Computed values

Calculations on a free-standing (0001) nanofilm (thickness 0.43 nm) of hexagonal Ru in P6_3/mmc ([1-100] transport, 2 ML slab, 300 K) with RPBE on rescaled r²SCAN geometries (remark: not checked against measurements) yield a ballistic conductance per unit width at E − EF = -0.2 eV of 9.47 G₀/nm, a ballistic conductance per unit width at E − EF = -0.1 eV of 9.66 G₀/nm, a ballistic conductance per unit width at E − EF = +0.1 eV of 9.34 G₀/nm and a ballistic conductance per unit width at E − EF = +0.2 eV of 11.9 G₀/nm.
With PBEsol on rescaled r²SCAN geometries, we obtain for a free-standing 1.07 nm thick (111) film of NiAl in Pm-3m (13 atomic layers, both faces Al-terminated, with 7.1 H atoms/nm² adsorbed in an ordered layer on the top face, 300 K, current along [1-21]) (remark: not checked against measurements) a ballistic conductance per unit width at E − EF = -0.2 eV of 9.30 G₀/nm, a ballistic conductance per unit width at E − EF = -0.1 eV of 9.97 G₀/nm, a ballistic conductance per unit width at E − EF = +0.1 eV of 9.78 G₀/nm and a ballistic conductance per unit width at E − EF = +0.2 eV of 9.77 G₀/nm.
With RPBE on rescaled r²SCAN geometries, we obtain for a free-standing (100) nanofilm (thickness 1.94 nm) of cubic RhAl in Pm-3m (13-atomic-layer slab, Al termination on both surfaces, 300 K, current ∥ [010]) (remark: not checked against measurements) a ballistic conductance per unit width at E − EF = -0.2 eV of 12.8 G₀/nm, a ballistic conductance per unit width at E − EF = -0.1 eV of 14.0 G₀/nm, a ballistic conductance per unit width at E − EF = +0.1 eV of 17.0 G₀/nm and a ballistic conductance per unit width at E − EF = +0.2 eV of 18.3 G₀/nm.
With RPBE on rescaled r²SCAN geometries, we obtain for a free-standing (100) nanofilm (thickness 1.14 nm) of cubic Rh in Fm-3m (6-atomic-layer slab, ordered N adsorption on the top side at a coverage of 6.9 × 10¹⁴ atoms/cm², conduction along [011] at 300 K) (remark: not checked against measurements) a ballistic conductance per unit width at E − EF = -0.2 eV of 18.9 G₀/nm, a ballistic conductance per unit width at E − EF = -0.1 eV of 19.0 G₀/nm, a ballistic conductance per unit width at E − EF = +0.1 eV of 19.8 G₀/nm and a ballistic conductance per unit width at E − EF = +0.2 eV of 18.8 G₀/nm.
With PBEsol on rescaled r²SCAN geometries, we obtain for a free-standing (111) nanofilm (thickness 1.89 nm) of cubic Al3Sc in Pm-3m (8-atomic-layer slab, ordered N adsorption on the top side at a coverage of 3.5 × 10¹⁴ atoms/cm², conduction along [1-21] at 300 K) (remark: not checked against measurements) a ballistic conductance per unit width of 8.27 G₀/nm, a ballistic conductance per unit cross-sectional area of 0.341 ×10¹⁵ S/m², a ballistic conductance per unit area normalised by its bulk value of 0.601, an electrical conductivity normalized to the bulk value for the same constant relaxation time of 0.313 and a ballistic conductance relative to the clean film along the same crystal direction of 0.918.
Calculations on a free-standing 1.84 nm thick (010) film of NiSi in Pnma (11 atomic layers, with 3.5 F atoms/nm² adsorbed in an ordered layer on the top face, 300 K, current along [001]) with RPBE on rescaled r²SCAN geometries (remark: not checked against measurements) yield a ballistic conductance per unit width of 8.58 G₀/nm, a ballistic conductance per unit cross-sectional area of 0.356 ×10¹⁵ S/m², a ballistic conductance per unit area normalised by its bulk value of 0.727, an electrical conductivity normalized to the bulk value for the same constant relaxation time of 0.435 and a ballistic conductance relative to the clean film along the same crystal direction of 0.847.
With PBEsol + non-self-consistent spin-orbit coupling on rescaled r²SCAN geometries, we obtain for a free-standing (110) nanofilm (thickness 1.79 nm) of cubic W in Im-3m ([001] transport, 8 ML slab, 300 K) (remark: not checked against measurements) a ballistic conductance per unit width of 23.8 G₀/nm, a ballistic conductance per unit cross-sectional area of 1.03 ×10¹⁵ S/m², a ballistic conductance per unit area normalised by its bulk value of 1.16 and an electrical conductivity normalized to the bulk value for the same constant relaxation time of 0.982.
Calculations on a free-standing (0001) nanofilm (thickness 1.39 nm) of hexagonal Co in P6_3/mmc ([1-100] transport, 7 ML slab, 300 K) with DFT-PBEsol (remark: not checked against measurements) yield a ballistic conductance per unit width of 20.7 G₀/nm, a ballistic conductance per unit cross-sectional area of 1.16 ×10¹⁵ S/m², a ballistic conductance per unit area normalised by its bulk value of 1.06, an electrical conductivity normalized to the bulk value for the same constant relaxation time of 1.09 and a relative contribution of the majority spin channel to the total ballistic conductance of 42 %.
With PBEsol on rescaled r²SCAN geometries, we obtain for a free-standing (100) nanofilm (thickness 0.33 nm) of orthorhombic TiSi in Pnma (slab of 4 atomic planes cleaved to leave Ti 0.86 Å above the underlying Si plane on each face, conduction along [001] at 300 K) (remark: not checked against measurements; very sensitive to the Fermi level) a ballistic conductance per unit width of 0.797 G₀/nm, a ballistic conductance per unit cross-sectional area of 0.191 ×10¹⁵ S/m², a ballistic conductance per unit area normalised by its bulk value of 0.777 and an electrical conductivity normalized to the bulk value for the same constant relaxation time of 0.418.
Calculations on a free-standing 1.13 nm thick (110) film of CoSi2 in Fm-3m (6 atomic layers, with 5 F atoms/nm² adsorbed in an ordered layer on the top face, 300 K, current along [001]) with RPBE on rescaled r²SCAN geometries (remark: not checked against measurements) yield a ballistic conductance per unit width of 5.69 G₀/nm, a ballistic conductance per unit cross-sectional area of 0.386 ×10¹⁵ S/m², a ballistic conductance per unit area normalised by its bulk value of 0.490, an electrical conductivity normalized to the bulk value for the same constant relaxation time of 0.192 and a ballistic conductance relative to the clean film along the same crystal direction of 1.05.
With PBEsol on rescaled r²SCAN geometries, we obtain for a free-standing 0.87 nm thick (111) film of TiSi2 in Fddd (with a the shortest axis and c the longest, 14 atomic layers, both faces Si-terminated and cut 0.28 Å above the next Si layer, 300 K, current along [10-1]) (remark: not checked against measurements; partly reconstructed from the ideal cut) a ballistic conductance per unit width at E − EF = -0.2 eV of 5.02 G₀/nm, a ballistic conductance per unit width at E − EF = -0.1 eV of 4.46 G₀/nm, a ballistic conductance per unit width at E − EF = +0.1 eV of 4.31 G₀/nm and a ballistic conductance per unit width at E − EF = +0.2 eV of 4.07 G₀/nm.
With DFT-r2SCAN, we obtain for a free-standing (0001) nanofilm (thickness 1.11 nm) of hexagonal MoP in P-6m2 (7-atomic-layer slab, P termination on both surfaces, 300 K, current ∥ [11-20]) (remark: not checked against measurements; very sensitive to the Fermi level) a ballistic conductance per unit width of 3.74 G₀/nm, a ballistic conductance per unit cross-sectional area of 0.260 ×10¹⁵ S/m², a ballistic conductance per unit area normalised by its bulk value of 0.434 and an electrical conductivity normalized to the bulk value for the same constant relaxation time of 0.254.
Calculations on a free-standing 1.86 nm thick (111) film of Cu in Fm-3m (9 atomic layers, with 9 O atoms/nm² adsorbed in an ordered layer on the top face, 300 K, current along [10-1]) with DFT-r2SCAN (remark: not checked against measurements; magnetic here, unlike the bulk, perhaps spuriously; functionals differ widely on its moments) yield a ballistic conductance per unit width of 19.6 G₀/nm, a ballistic conductance per unit cross-sectional area of 0.818 ×10¹⁵ S/m², a ballistic conductance per unit area normalised by its bulk value of 0.697, an electrical conductivity normalized to the bulk value for the same constant relaxation time of 0.517, a relative contribution of the majority spin channel to the total ballistic conductance of 51 % and a ballistic conductance relative to the clean film along the same crystal direction of 0.690.
Calculations on a free-standing 0.77 nm thick (100) film of Ir in Fm-3m (4 atomic layers, with 6.7 F atoms/nm² adsorbed in an ordered layer on the top face, 300 K, current along [001]) with PBEsol on rescaled r²SCAN geometries (remark: not checked against measurements) yield a ballistic conductance per unit width at E − EF = -0.2 eV of 15.4 G₀/nm, a ballistic conductance per unit width at E − EF = -0.1 eV of 15.4 G₀/nm, a ballistic conductance per unit width at E − EF = +0.1 eV of 14.9 G₀/nm and a ballistic conductance per unit width at E − EF = +0.2 eV of 13.4 G₀/nm.
Calculations on a free-standing (111) nanofilm (thickness 1.13 nm) of cubic Pt in Fm-3m ([10-1] transport, 5 ML slab, 300 K) with PBEsol + non-self-consistent spin-orbit coupling (remark: not checked against measurements) yield a ballistic conductance per unit width of 22.9 G₀/nm, a ballistic conductance per unit cross-sectional area of 1.57 ×10¹⁵ S/m², a ballistic conductance per unit area normalised by its bulk value of 0.889 and an electrical conductivity normalized to the bulk value for the same constant relaxation time of 0.725.
With DFT-r2SCAN, we obtain for a free-standing (100) nanofilm (thickness 1.23 nm) of cubic Ag in Fm-3m ([011] transport, 6 ML slab, 300 K) (remark: not checked against measurements) a ballistic conductance per unit width at E − EF = -0.2 eV of 13.6 G₀/nm, a ballistic conductance per unit width at E − EF = -0.1 eV of 13.5 G₀/nm, a ballistic conductance per unit width at E − EF = +0.1 eV of 13.6 G₀/nm and a ballistic conductance per unit width at E − EF = +0.2 eV of 14.2 G₀/nm.
Calculations on a free-standing 1.08 nm thick (111) film of RhSi in P213 (16 atomic layers, unlike faces with the top one Rh-terminated and cut 0.81 Å above the next Si layer, 300 K, current along [10-1]) with DFT-r2SCAN (remark: not checked against measurements) yield a ballistic conductance per unit width at E − EF = -0.2 eV of 2.69 G₀/nm, a ballistic conductance per unit width at E − EF = -0.1 eV of 3.18 G₀/nm, a ballistic conductance per unit width at E − EF = +0.1 eV of 1.87 G₀/nm and a ballistic conductance per unit width at E − EF = +0.2 eV of 0.792 G₀/nm.
Calculations on a free-standing (111) nanofilm (thickness 0.73 nm) of cubic Mo in Im-3m (8-atomic-layer slab, ordered F adsorption on the top side at a coverage of 5.8 × 10¹⁴ atoms/cm², conduction along [1-21] at 300 K) with PBEsol on rescaled r²SCAN geometries (remark: not checked against measurements) yield a ballistic conductance per unit width at E − EF = -0.2 eV of 5.52 G₀/nm, a ballistic conductance per unit width at E − EF = -0.1 eV of 6.21 G₀/nm, a ballistic conductance per unit width at E − EF = +0.1 eV of 5.26 G₀/nm and a ballistic conductance per unit width at E − EF = +0.2 eV of 3.38 G₀/nm.
Calculations on a free-standing (110) nanofilm (thickness 0.68 nm) of tetragonal WSi2 in I4/mmm (3-atomic-layer slab, ordered H adsorption on the top side at a coverage of 5.6 × 10¹⁴ atoms/cm², conduction along [1-1-1] at 300 K) with DFT-r2SCAN (remark: not checked against measurements) yield a ballistic conductance per unit width at E − EF = -0.2 eV of 6.61 G₀/nm, a ballistic conductance per unit width at E − EF = -0.1 eV of 6.59 G₀/nm, a ballistic conductance per unit width at E − EF = +0.1 eV of 4.00 G₀/nm and a ballistic conductance per unit width at E − EF = +0.2 eV of 3.66 G₀/nm.
Calculations on a free-standing 0.68 nm thick (110) film of MoSi2 in I4/mmm (3 atomic layers, with 5.6 H atoms/nm² adsorbed in an ordered layer on the top face, 300 K, current along [1-10]) with DFT-r2SCAN (remark: not checked against measurements) yield a ballistic conductance per unit width at E − EF = -0.2 eV of 4.66 G₀/nm, a ballistic conductance per unit width at E − EF = -0.1 eV of 3.56 G₀/nm, a ballistic conductance per unit width at E − EF = +0.1 eV of 3.23 G₀/nm and a ballistic conductance per unit width at E − EF = +0.2 eV of 4.52 G₀/nm.
Calculations on a free-standing 5.07 nm thick (111) film of Al in Fm-3m (22 atomic layers, 300 K, current along [10-1]) with PBEsol on rescaled r²SCAN geometries (remark: not checked against measurements) yield a ballistic conductance per unit width of 78.9 G₀/nm, a ballistic conductance per unit cross-sectional area of 1.20 ×10¹⁵ S/m², a ballistic conductance per unit area normalised by its bulk value of 0.823 and an electrical conductivity normalized to the bulk value for the same constant relaxation time of 0.679.
Calculations on a free-standing (111) nanofilm (thickness 0.78 nm) of cubic RuAl in Pm-3m (thickness 9 atomic layers, two Al-terminated surfaces, plus an ordered top-side N adlayer, areal density 6.5 at./nm², T = 300 K, I ∥ [10-1]) with RPBE on rescaled r²SCAN geometries (remark: not checked against measurements) yield a ballistic conductance per unit width at E − EF = -0.2 eV of 5.98 G₀/nm, a ballistic conductance per unit width at E − EF = -0.1 eV of 5.24 G₀/nm, a ballistic conductance per unit width at E − EF = +0.1 eV of 4.22 G₀/nm and a ballistic conductance per unit width at E − EF = +0.2 eV of 4.80 G₀/nm.
With PBEsol on rescaled r²SCAN geometries, we obtain for a free-standing (110) nanofilm (thickness 1.4 nm) of cubic Ta in Im-3m ([1-1-1] transport, 6 ML slab, 300 K) (remark: not checked against measurements) a ballistic conductance per unit width of 24.4 G₀/nm, a ballistic conductance per unit cross-sectional area of 1.36 ×10¹⁵ S/m², a ballistic conductance per unit area normalised by its bulk value of 0.755 and an electrical conductivity normalized to the bulk value for the same constant relaxation time of 0.591.
Calculations on a free-standing (100) nanofilm (thickness 0.5 nm) of tetragonal CuAl2 in I4/mcm (5-layer slab, Al-terminated on both sides, outermost Al–Al interlayer spacing 1.09 Å before relaxation, transport along [001] at 300 K) with PBEsol on rescaled r²SCAN geometries (remark: not checked against measurements) yield a ballistic conductance per unit width at E − EF = -0.2 eV of 10.4 G₀/nm, a ballistic conductance per unit width at E − EF = -0.1 eV of 9.90 G₀/nm, a ballistic conductance per unit width at E − EF = +0.1 eV of 8.75 G₀/nm and a ballistic conductance per unit width at E − EF = +0.2 eV of 8.07 G₀/nm.
Calculations on a free-standing (111) nanofilm (thickness 0.95 nm) of cubic Au in Fm-3m ([10-1] transport, 4 ML slab, 300 K) with DFT-r2SCAN (remark: not checked against measurements) yield a ballistic conductance per unit width of 11.7 G₀/nm, a ballistic conductance per unit cross-sectional area of 0.954 ×10¹⁵ S/m², a ballistic conductance per unit area normalised by its bulk value of 1.06 and an electrical conductivity normalized to the bulk value for the same constant relaxation time of 1.03.
Calculations on a free-standing (100) nanofilm (thickness 1.95 nm) of cubic IrAl in Pm-3m (13-atomic-layer slab, Al termination on both surfaces, 300 K, current ∥ [011]) with DFT-r2SCAN (remark: not checked against measurements; the relaxation wasn't fully converged; magnetic here, unlike the bulk, perhaps spuriously) yield a ballistic conductance per unit width of 8.15 G₀/nm, a ballistic conductance per unit cross-sectional area of 0.324 ×10¹⁵ S/m², a ballistic conductance per unit area normalised by its bulk value of 1.06, an electrical conductivity normalized to the bulk value for the same constant relaxation time of 0.996 and a relative contribution of the majority spin channel to the total ballistic conductance of 68 %.
With RPBE on rescaled r²SCAN geometries, we obtain for a free-standing (11-20) nanofilm (thickness 0.44 nm) of hexagonal WC in P-6m2 ([0001] transport, 3 ML slab, 300 K) (remark: not checked against measurements; functionals differ widely on its moments) a ballistic conductance per unit width of 6.72 G₀/nm, a ballistic conductance per unit cross-sectional area of 1.18 ×10¹⁵ S/m², a ballistic conductance per unit area normalised by its bulk value of 5.17, an electrical conductivity normalized to the bulk value for the same constant relaxation time of 4.11 and a relative contribution of the majority spin channel to the total ballistic conductance of 46 %.
With PBEsol on rescaled r²SCAN geometries, we obtain for a free-standing (100) nanofilm (thickness 0.72 nm) of cubic NiSi2 in Fm-3m (5-atomic-layer slab, Si termination on both surfaces, 300 K, current ∥ [011]) (remark: not checked against measurements) a ballistic conductance per unit width at E − EF = -0.2 eV of 9.32 G₀/nm, a ballistic conductance per unit width at E − EF = -0.1 eV of 9.21 G₀/nm, a ballistic conductance per unit width at E − EF = +0.1 eV of 9.27 G₀/nm and a ballistic conductance per unit width at E − EF = +0.2 eV of 9.37 G₀/nm.
Calculations on a free-standing (111) nanofilm (thickness 1.13 nm) of cubic PtAl in P2_13 ([1-21] transport at 300 K, 16 atomic planes, top and bottom surfaces differ, upper one terminated by Pt and cut 0.87 Å above the nearest underlying Al plane) with PBEsol on rescaled r²SCAN geometries (remark: not checked against measurements) yield a ballistic conductance per unit width of 3.19 G₀/nm, a ballistic conductance per unit cross-sectional area of 0.220 ×10¹⁵ S/m², a ballistic conductance per unit area normalised by its bulk value of 1.06 and an electrical conductivity normalized to the bulk value for the same constant relaxation time of 0.574.
Calculations on a free-standing 0.44 nm thick (101) film of Al3Ti in I4/mmm (D022 structure, 5 atomic layers, both faces Al-terminated and cut 0.87 Å above the next Al layer, 300 K, current along [1-1-1]) with PBEsol on rescaled r²SCAN geometries (remark: not checked against measurements; functionals differ widely on its moments) yield a ballistic conductance per unit width at E − EF = -0.2 eV of 2.96 G₀/nm, a ballistic conductance per unit width at E − EF = -0.1 eV of 2.56 G₀/nm, a ballistic conductance per unit width at E − EF = +0.1 eV of 4.43 G₀/nm and a ballistic conductance per unit width at E − EF = +0.2 eV of 4.30 G₀/nm.
Calculations on a free-standing (100) nanofilm (thickness 0.42 nm) of cubic TiN in Fm-3m ([001] transport, 2 ML slab, 300 K) with DFT-r2SCAN (remark: not checked against measurements) yield a ballistic conductance per unit width at E − EF = -0.2 eV of 6.47 G₀/nm, a ballistic conductance per unit width at E − EF = -0.1 eV of 6.18 G₀/nm, a ballistic conductance per unit width at E − EF = +0.1 eV of 8.34 G₀/nm and a ballistic conductance per unit width at E − EF = +0.2 eV of 9.18 G₀/nm.
With PBEsol + non-self-consistent spin-orbit coupling on rescaled r²SCAN geometries, we obtain for a free-standing (100) nanofilm (thickness 0.44 nm) of cubic RuSi in Pm-3m (3-atomic-layer slab, Si termination on both surfaces, 300 K, current ∥ [010]) (remark: not checked against measurements) a ballistic conductance per unit width at E − EF = -0.2 eV of 4.69 G₀/nm, a ballistic conductance per unit width at E − EF = -0.1 eV of 4.84 G₀/nm, a ballistic conductance per unit width at E − EF = +0.1 eV of 5.38 G₀/nm and a ballistic conductance per unit width at E − EF = +0.2 eV of 5.81 G₀/nm.